Within rev-vdW-DF2, LaPdCuSn₂ (100) (space group P4/nmm) (d_slab = 9.0 Å) (remark: doubtful: it includes the strain energy of another functional's geometry) is found to have a surface energy of 1.02 J/m2.

As substituting for S (As_S) (site 1 of 5) in ZrSn₃S₅Te₃ (space group P3m1) (1/15 substitution) was studied in rVV10, where its substitution energy equals 0.95 eV.

TaPt₈ (110) (space group I4/mmm) (d_slab = 17.7 Å) was studied in DFT (PBEsol), where its work function equals 5.46 eV.

Within TM, Pd₂B (space group Pnnm) is found to have a density of states within about 0.4 eV of the Fermi level of 0.266 states/eV per atom.

Neutral Si on the C site (Si_C) (site 2 of 3) in Si₅C₃ (space group P3m1) (calculated in a cell of 32 atoms) was studied in HISS, where its density of states within about 0.4 eV of the Fermi level equals 0.096 states/eV per atom.

Within HISS, Hg₂InSe (110) (space group C2/m) (d_slab = 3.9 Å) is found to have a calculated smallest direct gap of 1.284 eV.

Within DFT-LDA, N substituting for O (N_O) (site 1 of 4) in CdZn₆O₇ (space group C2) (with 14.3% nitrogen) is found to have a calculated gap between filled and empty levels of 0.000 eV.

Ti₂Ge (101) (space group I4/mcm) (d_slab = 7.8 Å) was studied in MACE-MPA-0 (machine-learned potential), where its surface energy equals 1.67 J/m2.

Within HSE06 hybrid DFT, SrCoAsO₆ (11-20) (space group P312) (d_slab = 9.7 Å) is found to have a mean distance to the nearest neighbour of 1.818 Å, a distance between the film's outermost nuclei of 9.169 Å and a shortest distance between two atoms of 1.614 Å.

Within DFT (PBEsol), Sr₂Cu₃O₅ (100) (space group Cmmm) (d_slab = 3.9 Å) is found to have a surface energy of 1.05 J/m2.

Within DFT (PBEsol), BaPdCl₄ (space group Pbcn) is found to have a calculated smallest direct gap of 1.343 eV.

Within PET-MAD-S 1.6 (machine-learned potential), Nb₃Ag₂ (110) (space group I4/mmm) (d_slab = 4.7 Å) is found to have a surface energy of 1.70 J/m2.